First-principles data

Formula & Symmetry & Method & Result \\
\hline
C4H4BrN2NaO3 & C2/c, monoclinic & r2SCAN+rVV10 & formation energy -0.76 eV per atom \\
samarium thorium sulfide (Sm2ThS5) & Pnma, orthorhombic & r2SCAN & electron effective mass 0.75 electron masses \\